Task: estimate the r2SCAN result for an O dangling bond (backed by one Si) with added CH3 near the interface of SiO2 on Si(001) (model 2) (3.8 Å into the amorphous SiO2 from interface 2) (remark: one site in one model; its depth differs with its charge; the site was built around H, so may be tight; a lower structure may be missing; not checked against measurements).
Answer: CH3 dissociation energy to the free CH3 radical, Fermi level at the valence-band edge of silicon 2.80 eV, energy released on binding a free CH3 radical, Fermi level at the middle of the Si band gap 2.42 eV and binding energy (positive if bound) relative to a free CH3 radical, Fermi level at the CBM of Si 2.05 eV